Relaxed structures from a DFT study of one H2 molecule in amorphous Sc2O3

They can include metastable forms, forms that only their symmetry keeps from distorting, and reference structures, such as a clean host or a free molecule. Many lattices were held, and may come from another functional. Learned potentials proposed many of the starting structures, and made any amorphous part.

A cell of the film with one added H2 (2 H, 63 O and 42 Sc atoms), relaxed in r2SCAN+rVV10:
107
Lattice="11.0257 -0.1217 -0.1892 -0.119 10.6188 0.1694 -0.1896 0.1707 10.7749" pbc="T T T"
Sc 10.105 2.71 0.025
O 9.796 8.739 0.028
O 5.406 1.639 0.091
Sc 3.402 0.809 0.362
Sc 2.724 6.422 0.493
O 7.45 6.74 0.561
O 4.641 7.198 0.608
O 4.103 4.811 0.746
O 1.487 8.029 0.838
Sc 5.687 8.876 0.835
Sc 8.956 -0.048 0.879
O 9.432 4.394 0.944
O 6.622 4.056 1.031
O 8.334 1.816 1.371
O 0.075 0.131 1.491
O 0.577 3.078 1.627
H 3.004 9.096 1.737
Sc 5.661 5.857 1.841
O 10.343 6.712 1.756
Sc 6.256 1.647 1.911
Sc 2.796 3.478 1.857
O 2.602 1.247 2.151
O 2.048 5.453 2.247
Sc 0.197 8.719 2.205
H 3.44 9.544 2.165
O 5.576 10.373 2.307
Sc 8.206 3.708 2.4
Sc 8.352 7.22 2.395
O 8.962 9.18 2.522
Sc 0.046 4.929 2.57
O 6.313 7.83 2.576
O 4.641 2.7 2.73
Sc 0.64 1.454 3.001
O 7.386 5.38 3.377
O 9.793 3.773 3.648
O 4.595 5.454 3.586
O 7.176 2.498 3.817
O 1.319 8.222 3.788
O 9.859 0.919 3.918
Sc 3.428 1.5 4.048
O 1.944 3.058 3.972
Sc 2.565 6.336 3.99
Sc 5.596 9.103 3.983
Sc 5.632 3.781 4.195
O 9.149 7.374 4.244
O 0.705 5.59 4.523
O 3.955 7.864 4.521
Sc 8.988 9.718 4.462
O 1.718 0.473 4.654
O 4.343 10.469 4.898
Sc 9.081 2.461 4.983
O 7.071 10.054 5.089
Sc 0.017 7.384 5.244
Sc 8.137 6.064 5.33
Sc 2.569 9.27 5.329
O 4.732 2.403 5.409
Sc 4.961 6.361 5.566
O 6.66 7.412 5.61
O 10.55 9.261 5.626
Sc 1.191 3.938 5.712
Sc 6.131 0.913 5.826
O 3.115 5.147 5.856
O 5.928 4.622 6.114
O 10.716 2.419 6.191
O 1.741 7.642 6.285
O 8.653 4.431 6.468
Sc 1.129 0.901 6.609
O 7.849 1.886 6.723
O 9.832 6.753 6.675
Sc 4.044 3.511 7.007
O 2.258 2.631 7.076
O 2.371 10.106 7.244
O 4.558 7.2 7.313
Sc 6.313 8.613 7.276
O 0.884 5.061 7.521
Sc 2.486 6.351 7.51
Sc 10.11 8.696 7.459
Sc 7.051 3.711 7.638
O 5.633 10.457 7.581
O 10.686 0.168 7.767
Sc 9.946 5.113 7.89
O 8.205 8.89 7.927
Sc 9.592 1.841 7.982
O 5.421 2.547 8.295
O 3.551 4.742 8.636
O 8.5 3.653 9.085
O 0.427 8.6 9.127
Sc 2.496 9.328 9.056
O -0.126 3.165 9.198
Sc 1.675 3.927 9.214
O 6.16 5.061 9.151
O 6.048 8.155 9.221
Sc 5.806 0.595 9.267
O 9.129 6.439 9.345
Sc 4.825 6.65 9.278
O 2.877 7.33 9.295
Sc 7.945 8.255 9.826
O 1.863 0.289 9.898
O 9.459 1.058 9.918
Sc 4.818 3.7 10.196
O 4.208 10.088 10.218
Sc -0.127 10.427 10.165
O 0.967 5.584 10.306
Sc 7.774 5.158 10.391
O 2.81 2.892 10.599
Sc -0.252 7.214 10.606
O 7.03 10.086 10.689

A cell of the film with one added H2 (2 H, 63 O and 42 Sc atoms), relaxed in r2SCAN+rVV10:
107
Lattice="11.0257 -0.1217 -0.1892 -0.119 10.6188 0.1694 -0.1896 0.1707 10.7749" pbc="T T T"
O 3.086 2.891 -0.007
O 9.714 8.745 0.003
O 5.379 1.621 0.069
Sc 10.128 2.632 0.053
O 4.47 5.331 0.271
Sc 3.364 0.849 0.368
Sc 2.766 6.596 0.55
O 7.41 6.662 0.586
Sc 8.908 -0.079 0.847
O 1.447 8.185 0.751
O 9.458 4.368 0.919
Sc 5.538 8.961 0.945
O 6.62 3.956 1.011
O 0.043 0.199 1.421
O 8.342 1.783 1.389
O 4.265 7.537 1.475
O 0.596 3.061 1.631
O 10.409 6.734 1.739
Sc 6.241 1.675 1.884
Sc 5.682 6.023 1.886
Sc 2.717 3.393 1.996
O 2.595 1.166 2.173
O 2.136 5.392 2.176
Sc 0.248 8.785 2.195
Sc 8.216 3.714 2.381
Sc 8.432 7.253 2.369
O 5.438 10.421 2.351
Sc 0.068 4.934 2.528
O 9.107 9.203 2.528
O 6.509 7.947 2.6
O 4.608 2.701 2.727
Sc 0.624 1.422 2.999
O 7.398 5.398 3.353
O 9.826 3.782 3.613
O 4.618 5.438 3.571
O 7.206 2.511 3.781
O 1.358 8.215 3.769
O 1.918 3.01 3.927
Sc 2.607 6.377 3.896
O 9.917 0.931 3.985
Sc 5.585 9.09 4.004
Sc 3.437 1.445 4.106
Sc 5.663 3.77 4.159
O 9.156 7.387 4.243
O 0.759 5.605 4.459
Sc 9.007 9.727 4.455
O 1.711 0.388 4.59
O 3.97 7.846 4.562
Sc 9.094 2.507 4.989
O 7.09 10.085 5.017
O 4.338 10.433 4.983
Sc 0.036 7.379 5.225
Sc 8.107 6.087 5.295
Sc 2.583 9.234 5.35
O 4.82 2.368 5.377
Sc 4.951 6.313 5.549
O 6.623 7.427 5.619
O 10.566 9.267 5.647
Sc 1.208 3.919 5.692
Sc 6.185 0.887 5.84
O 3.114 5.116 5.841
O 5.954 4.606 6.071
O 10.713 2.448 6.224
O 1.735 7.608 6.292
O 8.673 4.446 6.387
Sc 1.008 0.815 6.485
O 7.886 1.88 6.694
O 2.317 2.488 6.698
O 9.835 6.765 6.656
Sc 4.034 3.447 6.949
O 4.529 7.115 7.303
Sc 6.207 8.537 7.34
O 2.293 10.075 7.259
Sc 2.487 6.319 7.498
Sc 10.027 8.693 7.47
Sc 7.088 3.703 7.588
O 0.89 5.006 7.569
O 5.635 10.418 7.591
O 10.616 0.144 7.749
Sc 9.933 5.15 7.846
H 3.533 0.883 8.012
Sc 9.618 1.866 7.994
O 8.102 8.802 7.951
O 5.515 2.56 8.29
H 3.606 1.383 8.57
O 3.534 4.641 8.575
O 8.625 3.672 9.003
O 6.26 5.012 9.056
O 0.382 8.6 9.097
Sc 2.415 9.317 9.108
Sc 4.813 6.468 9.228
Sc 5.744 0.562 9.272
O 0.022 2.998 9.318
O 9.106 6.446 9.343
O 2.922 7.336 9.34
O 5.914 8.081 9.314
Sc 1.653 4.053 9.403
O 1.81 0.337 9.915
O 9.367 1.037 9.889
Sc 7.84 8.23 9.863
Sc 4.904 3.707 10.17
Sc -0.174 10.444 10.156
O 4.128 10.063 10.293
Sc 7.806 5.121 10.37
O 0.934 5.648 10.373
Sc 10.74 7.132 10.412
O 6.948 10.067 10.717

A cell of the film with one added H2 (2 H, 63 O and 42 Sc atoms), relaxed in r2SCAN+rVV10:
107
Lattice="11.0257 -0.1217 -0.1892 -0.119 10.6188 0.1694 -0.1896 0.1707 10.7749" pbc="T T T"
O 3.081 2.902 -0.005
O 9.736 8.742 0.005
O 5.398 1.622 0.066
Sc 10.14 2.618 0.07
O 4.468 5.331 0.281
Sc 3.379 0.873 0.352
Sc 2.765 6.596 0.535
O 7.416 6.642 0.583
O 1.449 8.189 0.755
O 9.456 4.348 0.915
O 6.618 3.949 1.016
Sc 5.531 8.983 0.958
Sc 8.815 10.529 1.027
O 0.056 0.194 1.433
O 8.347 1.774 1.381
O 4.264 7.55 1.451
O 0.597 3.054 1.66
O 10.401 6.719 1.73
Sc 6.253 1.668 1.884
Sc 5.675 6.03 1.879
Sc 2.709 3.401 2.005
O 2.589 1.158 2.162
O 2.114 5.395 2.165
Sc 0.234 8.772 2.195
Sc 8.206 3.707 2.385
Sc 8.426 7.232 2.376
O 5.415 10.428 2.36
Sc 0.05 4.932 2.532
O 9.115 9.178 2.536
O 6.508 7.959 2.57
O 4.61 2.701 2.704
Sc 0.628 1.417 3.033
O 7.366 5.386 3.353
O 9.815 3.777 3.609
O 4.591 5.437 3.554
O 7.196 2.514 3.781
O 1.324 8.211 3.779
Sc 2.575 6.384 3.884
O 9.897 0.934 3.958
O 1.955 3 3.962
Sc 5.599 9.056 4.032
Sc 3.472 1.409 4.054
Sc 5.648 3.775 4.147
O 9.128 7.324 4.251
O 0.749 5.59 4.465
O 3.926 7.849 4.543
Sc 8.997 9.742 4.455
O 1.726 0.426 4.645
Sc 9.093 2.51 4.995
O 7.089 10.123 5.016
O 4.349 10.42 4.99
Sc 0.003 7.357 5.239
Sc 8.042 6.071 5.314
O 4.787 2.385 5.369
Sc 2.559 9.236 5.358
Sc 4.913 6.326 5.52
O 6.542 7.513 5.484
O 10.532 9.233 5.628
Sc 1.223 3.932 5.705
O 3.105 5.128 5.844
Sc 6.144 0.878 5.852
O 5.987 4.645 6.053
O 10.731 2.439 6.212
O 1.71 7.617 6.306
O 8.683 4.403 6.359
Sc 1.118 0.876 6.589
O 7.874 1.862 6.714
O 9.816 6.758 6.686
O 2.306 2.553 6.907
Sc 4.041 3.463 6.973
O 4.555 7.104 7.299
Sc 6.229 8.526 7.325
O 2.357 10.082 7.261
Sc 2.484 6.339 7.513
H 7.113 6.251 7.516
Sc 10.055 8.709 7.469
Sc 7.087 3.659 7.572
O 0.886 5.026 7.552
H 7.755 6.648 7.585
O 5.637 10.389 7.601
O 10.661 0.152 7.755
Sc 9.937 5.115 7.845
Sc 9.625 1.851 7.995
O 8.13 8.826 7.962
O 5.44 2.498 8.258
O 3.539 4.679 8.581
O 8.594 3.652 8.985
O 6.23 4.949 9.077
O 0.41 8.609 9.099
Sc 2.468 9.349 9.088
Sc 4.819 6.465 9.235
Sc 5.79 0.56 9.27
O -0.012 3.043 9.305
O 2.952 7.363 9.339
O 5.938 8.07 9.306
Sc 1.667 4.029 9.355
O 9.116 6.423 9.362
O 1.845 0.396 9.852
O 9.398 1.023 9.892
Sc 7.852 8.235 9.879
Sc 4.891 3.706 10.188
O 4.147 10.108 10.246
Sc -0.131 10.434 10.166
O 0.964 5.651 10.328
Sc 7.798 5.099 10.373
Sc 10.757 7.126 10.397
O 6.965 10.059 10.734

A cell of the film with one added H2 (2 H, 63 O and 42 Sc atoms), relaxed in r2SCAN+rVV10:
107
Lattice="11.0257 -0.1217 -0.1892 -0.119 10.6188 0.1694 -0.1896 0.1707 10.7749" pbc="T T T"
O 5.444 1.628 0.045
Sc 10.156 2.628 0.039
Sc 3.421 0.857 0.322
O 4.483 5.296 0.261
Sc 2.796 6.597 0.5
O 7.435 6.653 0.546
O 1.486 8.18 0.737
O 9.491 4.363 0.9
Sc 5.572 8.976 0.891
O 6.657 3.961 1.008
Sc 8.843 10.529 0.992
O 0.089 0.191 1.39
O 8.389 1.776 1.37
O 4.323 7.538 1.381
O 0.634 3.069 1.604
O 10.441 6.731 1.707
Sc 5.721 6.014 1.842
Sc 6.285 1.665 1.856
Sc 2.76 3.402 1.964
O 2.631 1.169 2.123
O 2.165 5.404 2.146
Sc 0.29 8.774 2.181
O 5.432 10.417 2.303
Sc 8.249 3.714 2.36
Sc 8.465 7.241 2.352
Sc 0.103 4.938 2.507
O 9.157 9.194 2.505
O 6.543 7.957 2.55
O 4.645 2.685 2.681
Sc 0.674 1.42 2.961
O 7.445 5.415 3.32
O 4.651 5.423 3.518
O 9.855 3.794 3.595
O 7.242 2.5 3.761
O 1.4 8.205 3.756
O 1.964 3.005 3.9
Sc 2.644 6.362 3.884
O 9.985 0.931 3.993
Sc 5.621 9.082 3.968
Sc 3.48 1.429 4.051
Sc 5.688 3.752 4.115
O 9.215 7.371 4.219
O 0.795 5.598 4.44
Sc 9.059 9.722 4.426
O 1.749 0.384 4.525
O 4.014 7.834 4.547
O 7.139 10.097 4.942
Sc 9.135 2.515 4.967
O 4.382 10.435 4.954
Sc 0.089 7.364 5.226
O 4.842 2.367 5.334
Sc 8.152 6.078 5.273
Sc 2.598 9.241 5.32
Sc 5.019 6.278 5.486
O 6.667 7.441 5.566
O 10.617 9.257 5.618
Sc 1.256 3.918 5.671
Sc 6.249 0.903 5.774
O 3.153 5.085 5.791
O 6.04 4.587 6
O 10.732 2.481 6.214
O 1.817 7.597 6.283
Sc 0.981 0.825 6.414
O 8.705 4.458 6.394
O 9.897 6.758 6.647
O 7.919 1.903 6.66
O 2.336 2.476 6.72
Sc 4.045 3.413 6.926
H 4.18 9.375 7.044
H 4.089 8.619 7.055
O 2.198 10.133 7.216
O 4.666 6.87 7.305
Sc 6.289 8.523 7.309
Sc 10.089 8.696 7.448
O 0.94 5.002 7.536
Sc 2.561 6.274 7.482
Sc 7.103 3.693 7.555
O 5.85 10.465 7.567
O 10.616 0.148 7.718
Sc 9.982 5.134 7.835
O 8.161 8.755 7.92
Sc 9.637 1.876 7.975
O 5.465 2.514 8.251
O 3.551 4.611 8.565
O 8.623 3.642 8.99
O 6.282 4.968 9.045
Sc 2.455 9.359 9.024
O 0.432 8.613 9.081
Sc 5.851 0.583 9.241
Sc 4.875 6.462 9.247
O 0.021 3.035 9.287
O 9.146 6.423 9.332
O 2.996 7.367 9.282
O 5.954 8.098 9.27
Sc 1.686 4.033 9.37
Sc 7.886 8.216 9.843
O 1.867 0.369 9.852
O 9.411 1.034 9.871
Sc 4.911 3.69 10.132
Sc -0.121 10.451 10.126
O 4.191 10.119 10.168
Sc 7.836 5.098 10.347
O 0.988 5.662 10.317
Sc -0.245 7.256 10.574
O 2.926 3.049 10.741
O 9.569 8.915 10.742
O 7.006 10.057 10.701

A cell of the film with one added H2 (2 H, 63 O and 42 Sc atoms), relaxed in r2SCAN+rVV10:
107
Lattice="11.0257 -0.1217 -0.1892 -0.119 10.6188 0.1694 -0.1896 0.1707 10.7749" pbc="T T T"
O 5.362 1.599 0.041
O 9.688 8.702 -0.028
Sc 10.079 2.591 0.052
Sc 3.357 0.826 0.349
O 4.418 5.295 0.27
Sc 2.714 6.561 0.528
O 7.367 6.602 0.569
O 1.398 8.163 0.72
O 9.404 4.317 0.914
Sc 5.49 8.92 0.857
O 6.568 3.916 1.001
Sc 8.765 10.494 0.995
O 0.009 0.153 1.415
O 8.294 1.74 1.362
O 4.219 7.521 1.431
O 0.538 3.023 1.645
O 10.363 6.684 1.709
Sc 6.199 1.631 1.858
Sc 5.633 5.997 1.867
Sc 2.65 3.365 1.971
O 2.526 1.133 2.141
O 2.073 5.361 2.159
Sc 0.194 8.734 2.175
Sc 8.381 7.2 2.348
O 5.298 10.388 2.259
Sc 8.152 3.676 2.372
Sc 0.006 4.9 2.525
O 6.463 7.929 2.543
O 9.066 9.143 2.496
O 4.554 2.67 2.678
Sc 0.567 1.38 3.012
O 7.333 5.365 3.335
O 9.752 3.749 3.614
O 4.561 5.415 3.552
O 1.311 8.17 3.74
O 7.132 2.474 3.766
O 9.83 0.884 3.922
O 1.893 2.977 3.944
Sc 2.553 6.339 3.893
Sc 5.491 9.07 3.914
Sc 3.393 1.396 4.03
Sc 5.584 3.737 4.136
O 9.105 7.327 4.219
O 0.705 5.551 4.447
Sc 8.953 9.67 4.424
O 3.914 7.819 4.543
O 1.667 0.407 4.636
O 6.986 10.084 4.874
O 4.276 10.406 4.939
Sc 9.037 2.452 4.967
Sc -0.017 7.328 5.213
O 4.709 2.344 5.346
Sc 8.055 6.045 5.288
Sc 2.509 9.208 5.331
Sc 4.903 6.294 5.533
O 6.586 7.389 5.622
O 10.556 9.174 5.585
Sc 1.168 3.904 5.693
Sc 6.077 0.848 5.769
O 3.06 5.101 5.826
O 5.889 4.566 6.054
O 10.668 2.395 6.19
O 1.698 7.57 6.261
O 8.613 4.417 6.4
H 9.11 10.585 6.41
H 8.39 10.385 6.474
Sc 1.105 0.855 6.596
O 7.778 1.887 6.686
O 9.791 6.732 6.653
O 2.251 2.539 6.912
Sc 4.003 3.446 6.953
O 2.336 10.046 7.242
O 4.492 7.084 7.297
Sc 6.148 8.478 7.351
Sc 10.003 8.674 7.432
O 0.835 4.996 7.537
Sc 2.434 6.307 7.501
Sc 7.028 3.653 7.565
O 5.645 10.381 7.551
O 10.664 0.137 7.764
Sc 9.884 5.114 7.845
O 8.061 8.698 7.949
Sc 9.583 1.845 7.989
O 5.372 2.493 8.267
O 3.493 4.657 8.566
O 8.542 3.597 9.001
O 6.199 4.956 9.046
O 0.354 8.561 9.056
Sc 2.422 9.311 9.071
Sc 5.753 0.557 9.229
Sc 4.764 6.425 9.226
O -0.06 3.014 9.288
Sc 1.623 3.992 9.331
O 9.065 6.378 9.347
O 2.896 7.329 9.333
O 5.861 8.049 9.341
O 1.813 0.348 9.858
O 9.36 0.989 9.871
Sc 7.812 8.171 9.857
Sc 4.842 3.673 10.162
O 4.114 10.087 10.188
Sc -0.168 10.395 10.154
O 0.917 5.611 10.315
Sc 7.75 5.058 10.358
Sc 10.712 7.091 10.374
O 2.848 3.029 10.745
O 6.927 10.04 10.691

A cell of the film with one added H2 (2 H, 63 O and 42 Sc atoms), relaxed in r2SCAN+rVV10:
107
Lattice="10.5158 -0.1217 0.1076 -0.1169 10.9797 0.0817 0.1047 0.0824 10.8449" pbc="T T T"
Sc 0.891 6.811 0.177
O 5.05 7.866 0.299
O 3.886 1.456 0.443
O 6.138 10.664 0.823
O 7.868 8.053 0.926
O 3.502 9.957 0.935
Sc 10.191 1.289 1.089
O 8.198 5.343 1.139
Sc 6.743 3.818 1.275
Sc 9.843 4.157 1.334
O -0.038 8.359 1.301
O 5.56 5.511 1.445
O 2.609 6.876 1.367
Sc 2.617 2.799 1.503
O 8.896 10.606 1.464
O 8.457 2.591 1.818
O 1.222 0.224 1.891
Sc 4.78 0.517 2.029
O 0.171 5.873 2.034
Sc 3.91 8.409 2.088
O 0.599 2.969 2.218
Sc 7.197 9.556 2.241
Sc 8.92 6.893 2.315
O 5.86 2.426 2.445
O 3.219 4.296 2.736
Sc 10.367 9.707 2.789
O 3.356 1.631 3.078
Sc 2.072 5.907 3.088
O 5.805 8.346 3.082
Sc 5.524 6.326 3.322
O 3.845 10.041 3.401
O 6.499 -0.021 3.461
Sc 7.611 1.666 3.508
O 8.702 8.676 3.502
O 7.527 6.236 3.818
O 3.517 7.221 3.804
Sc 4.528 3.132 3.89
O 9.4 0.77 4.063
Sc 0.081 2.633 4.145
Sc 2.453 0.137 4.154
O 0.926 9.62 4.439
O 9.204 3.966 4.53
O 5.384 4.833 4.619
O 1.002 6.687 4.656
Sc 5.272 9.823 4.896
O 6.821 2.661 5.054
H 2.681 4.854 5.144
H 3.164 5.437 5.054
Sc 8.001 7.823 5.19
O 1.177 1.248 5.252
O 1.163 3.836 5.334
Sc 7.427 4.703 5.324
Sc 2.246 8.175 5.329
O 3.804 2.77 5.683
Sc 10.412 5.211 5.689
O 3.373 10.086 5.91
Sc 9.986 10.651 5.881
O 6.285 8.398 5.985
O 8.706 6.249 6.187
O 5.993 0.107 6.389
Sc 2.048 2.52 6.649
Sc 4.439 4.557 6.568
O 8.916 8.957 6.641
O 3.771 6.721 6.778
Sc 6.938 1.888 6.862
O 6.27 5.548 6.901
O 8.635 0.648 7.028
O 1.361 8.043 7.092
O 0.551 10.813 7.45
O 8.165 3.487 7.49
O 0.128 5.572 7.636
Sc 5.495 7.328 7.635
O 2.743 4.342 7.732
Sc 7.298 9.832 7.702
Sc 4.14 10.942 7.661
O 5.476 3.173 7.77
Sc 2.098 6.294 7.834
Sc 9.21 7.086 8.042
O 0.5 2.727 8.091
O 5.269 9.256 8.304
O 3.155 1.694 8.386
Sc 6.745 4.517 8.574
Sc 1.271 9.387 8.559
Sc 9.993 0.836 8.657
Sc 9.625 4.004 8.807
O 7.486 7.954 8.794
O 5.823 0.748 9.084
O 8.342 5.574 9.304
O 3.027 10.081 9.255
Sc 1.882 3.53 9.444
O 5.508 5.993 9.384
Sc 4.666 2.428 9.548
O 8.248 10.548 9.484
O 10.418 7.895 9.585
O 2.512 6.769 9.669
O 0.381 10.701 10.088
O 9.232 2.095 10.157
O 6.549 3.132 10.32
Sc 4.946 9.73 10.262
Sc 7.388 1.081 10.396
O 0.441 4.791 10.352
O 3.489 4.028 10.61
Sc 7.04 6.823 10.568
Sc 9.367 9.288 10.715
Sc 2.369 0.251 10.788
O 1.463 2.127 10.801
Sc 4.081 6.03 10.857

A cell of the film with one added H2 (2 H, 63 O and 42 Sc atoms), relaxed in r2SCAN+rVV10:
107
Lattice="10.5158 -0.1217 0.1076 -0.1169 10.9797 0.0817 0.1047 0.0824 10.8449" pbc="T T T"
Sc 0.874 6.785 0.193
H 1.449 8.849 0.237
O 5.017 7.869 0.28
O 3.896 1.475 0.446
O 6.157 10.684 0.818
O 7.832 8.063 0.916
O 3.57 9.999 0.945
Sc 10.208 1.275 1.056
O 8.192 5.346 1.139
Sc 6.738 3.821 1.274
Sc 9.833 4.154 1.373
O 5.555 5.513 1.444
O 2.601 6.837 1.387
O 10.403 8.222 1.446
Sc 2.632 2.808 1.506
O 8.882 10.615 1.465
O 1.222 0.185 1.848
O 8.457 2.591 1.814
Sc 4.781 0.513 2.029
O 0.155 5.87 2.08
Sc 3.905 8.405 2.089
O 0.609 2.949 2.205
Sc 7.186 9.559 2.241
Sc 8.895 6.9 2.313
O 5.868 2.426 2.444
O 3.235 4.292 2.775
Sc 10.335 9.73 2.816
O 3.351 1.62 3.083
Sc 2.068 5.875 3.133
O 5.79 8.336 3.061
Sc 5.495 6.315 3.333
O 3.837 10.027 3.409
O 6.496 -0.018 3.461
Sc 7.63 1.661 3.502
O 8.673 8.678 3.513
O 7.508 6.22 3.826
O 3.52 7.194 3.808
Sc 4.539 3.116 3.898
O 9.429 0.748 4.04
Sc 0.121 2.633 4.14
Sc 2.463 0.127 4.185
O 0.928 9.621 4.447
O 9.229 3.94 4.557
O 5.349 4.83 4.636
O 1.056 6.672 4.722
Sc 5.276 9.829 4.896
O 6.831 2.664 5.043
O 1.264 3.888 5.239
Sc 7.995 7.809 5.198
O 1.183 1.261 5.275
Sc 7.44 4.702 5.323
Sc 2.289 8.157 5.346
O 3.825 2.777 5.69
Sc 10.448 5.185 5.71
O 3.384 10.095 5.911
Sc 9.991 10.644 5.885
O 6.275 8.395 5.976
O 8.73 6.239 6.178
O 6.001 0.113 6.383
Sc 2.062 2.575 6.633
Sc 4.441 4.569 6.552
O 8.908 8.953 6.64
O 3.758 6.688 6.718
Sc 6.941 1.895 6.856
O 6.28 5.564 6.892
O 8.637 0.653 7.013
O 1.405 8.07 7.122
O 8.164 3.487 7.498
O 0.539 10.797 7.46
Sc 5.481 7.333 7.625
O 2.747 4.344 7.724
O 0.132 5.565 7.655
Sc 7.295 9.836 7.692
Sc 4.14 10.965 7.656
O 5.477 3.187 7.761
Sc 2.092 6.29 7.813
Sc 9.196 7.08 8.048
O 0.502 2.746 8.08
O 5.267 9.26 8.292
O 3.163 1.708 8.368
Sc 9.993 0.847 8.643
Sc 6.738 4.527 8.567
Sc 1.263 9.395 8.589
Sc 9.609 3.994 8.834
O 7.465 7.951 8.783
O 5.824 0.762 9.075
O 3.05 10.113 9.243
O 8.333 5.579 9.305
Sc 1.876 3.568 9.449
O 5.492 5.996 9.372
Sc 4.66 2.442 9.538
O 8.235 10.557 9.472
O 10.383 7.899 9.589
O 2.487 6.668 9.671
O 9.233 2.108 10.143
O 0.354 10.74 10.1
O 6.548 3.144 10.314
Sc 4.979 9.751 10.256
Sc 7.387 1.102 10.389
O 0.415 4.783 10.385
O 3.491 4.026 10.616
Sc 7.021 6.822 10.563
H 2.182 8.739 10.706
Sc 9.333 9.301 10.715
Sc 2.39 0.27 10.784
O 1.486 2.137 10.788
Sc 4.073 6.02 10.864

A cell of the film with one added H2 (2 H, 63 O and 42 Sc atoms), relaxed in r2SCAN+rVV10:
107
Lattice="10.5158 -0.1217 0.1076 -0.1169 10.9797 0.0817 0.1047 0.0824 10.8449" pbc="T T T"
Sc 0.879 6.773 0.155
O 5.034 7.854 0.298
O 3.882 1.45 0.457
O 6.136 10.66 0.827
O 7.845 8.048 0.92
O 3.514 9.95 0.952
Sc 10.187 1.276 1.099
O 8.194 5.334 1.123
Sc 6.739 3.812 1.279
Sc 9.84 4.144 1.307
O 5.557 5.502 1.438
O 2.599 6.796 1.362
O 10.433 8.201 1.376
Sc 2.623 2.787 1.513
O 8.893 10.592 1.475
O 8.459 2.594 1.826
O 1.195 0.219 1.86
Sc 4.761 0.488 2.042
O 0.156 5.847 2.041
Sc 3.909 8.375 2.097
O 0.606 2.976 2.205
H 1.684 8.514 2.241
Sc 7.193 9.542 2.24
Sc 8.911 6.876 2.305
O 5.861 2.405 2.438
O 3.253 4.266 2.764
H 1.952 8.983 2.771
Sc 10.377 9.699 2.803
O 3.349 1.607 3.101
Sc 2.071 5.838 3.121
O 5.798 8.33 3.083
Sc 5.505 6.301 3.332
O 3.822 10.016 3.445
O 6.497 -0.035 3.469
Sc 7.618 1.652 3.503
O 8.707 8.662 3.496
O 7.52 6.214 3.821
O 3.537 7.139 3.803
Sc 4.549 3.106 3.898
O 9.418 0.793 4.053
Sc 0.111 2.673 4.137
Sc 2.479 0.163 4.275
O 0.9 9.698 4.517
O 9.239 3.973 4.583
O 5.357 4.82 4.64
O 1.016 6.739 4.631
Sc 5.277 9.829 4.911
O 6.833 2.664 5.04
O 1.297 3.959 5.195
Sc 7.99 7.823 5.184
O 1.165 1.318 5.293
Sc 7.447 4.704 5.339
Sc 2.281 8.154 5.333
O 3.829 2.765 5.695
Sc 10.457 5.244 5.679
O 3.38 10.106 5.948
Sc 9.978 10.673 5.883
O 6.269 8.394 5.985
O 8.724 6.263 6.174
O 5.993 0.118 6.398
Sc 2.054 2.628 6.614
Sc 4.445 4.573 6.553
O 8.891 8.973 6.631
O 3.75 6.688 6.716
Sc 6.939 1.9 6.858
O 6.275 5.566 6.897
O 8.624 0.666 7.045
O 1.388 8.047 7.084
O 8.156 3.507 7.476
O 0.533 10.797 7.456
O 0.133 5.577 7.623
Sc 5.475 7.335 7.627
O 2.745 4.357 7.729
Sc 7.291 9.841 7.706
Sc 4.137 10.973 7.686
O 5.473 3.185 7.772
Sc 2.095 6.297 7.833
Sc 9.19 7.091 8.038
O 0.493 2.742 8.06
O 5.256 9.258 8.305
O 3.144 1.733 8.396
Sc 6.739 4.526 8.572
Sc 1.272 9.384 8.56
Sc 9.997 0.837 8.66
Sc 9.623 4.01 8.792
O 7.47 7.956 8.79
O 5.814 0.753 9.091
O 8.341 5.58 9.297
O 3.026 10.098 9.266
Sc 1.888 3.494 9.433
O 5.494 5.997 9.368
O 8.243 10.552 9.488
Sc 4.668 2.438 9.561
O 10.41 7.889 9.563
O 2.515 6.8 9.66
O 0.376 10.69 10.089
O 9.233 2.105 10.157
O 6.551 3.137 10.32
O 0.448 4.793 10.331
Sc 4.943 9.722 10.271
Sc 7.385 1.08 10.398
O 3.481 4.02 10.611
Sc 7.025 6.816 10.569
Sc 9.359 9.276 10.711
Sc 2.364 0.246 10.799
O 1.457 2.119 10.799
Sc 4.072 6.019 10.851
